Simulation summary

[rev-vdW-DF2] amorphous SiO₂ with a surface OH density of 4.1 nm⁻², band of the bend of CH bonded to two C and Hf (mixed with the C-C stretch of CH bonded to two C and Hf; the highest in wavenumber of 6 such; 2 modes per cell) at the reacting site after the step O-H* + (O)2Hf(C5H5)(NMe2)* → (O)3Hf(C5H5)* + HNMe2 (earlier: HfCp(NMe2)3 binds at O-H and loses NMe2 as HNMe2, then the grafted group loses NMe2 as HNMe2 to another O-H), cell area 1.5 nm² (remark: such values missed their lab check in r2SCAN+rVV10; one small patch, and a learned potential made the glass; the product may have lower forms): harmonic wavenumber (intensity-weighted mean) = 1426 cm-1